We ran r2SCAN on r2SCAN+rVV10 geometries on a β-Ga$_{2}$O$_{3}$(100) slab in vacuum (6 cation layers, bulk space group C2/m) (indexed on a 12.2 × 3.0 × 5.8 Å cell, 2×1 cell, bare, doped with 2 Zn for Ga and 1 O vacancy per 35 Å² cell, dopants in the middle layers) (remark: not checked against measurements) and found that its solution energy (taking up wurtzite ZnO and giving off β-Ga2O3) is 0.859 eV per Zn and its magnitude of the change in the vacuum-level step ΔE$_{vac}$ due to doping is 0.12 eV.